[r2SCAN+D3(BJ)] tin ditelluride [#164] (remark: without LO-TO splitting): highest Γ-point phonon frequency = 156 cm⁻¹